DFT results

crystal	space group	theory	result
Sr₄Ce₄O₁₃	Pm	HSE	calculated min. direct gap 4.16 eV; calculated band gap with SOC 3.95 eV
TiHfPtSr₃O₉	P2₁/c	HSE	calculated min. direct gap 3.67 eV
In₂ScF₇	Cm	r²SCAN	calculated min. direct gap 3.45 eV; calculated band gap with SOC 3.27 eV
C₄N₄S₃	Pbcn	HSE	calculated min. direct gap 3.64 eV